Calculated properties

Sr + Sb system (two neutral atoms in free space), lowest state identified, spin-unrestricted SCF by scalar-relativistic r²SCAN => ⟨S^2⟩ at 0.3 Å separation 8.75, ⟨S^2⟩ at 0.35 Å separation 3.77, ⟨S^2⟩ at 0.4 Å separation 3.75, ⟨S^2⟩ at 0.45 Å separation 3.76, ⟨S^2⟩ at 0.5 Å separation 8.76, ⟨S^2⟩ at 0.6 Å separation 3.77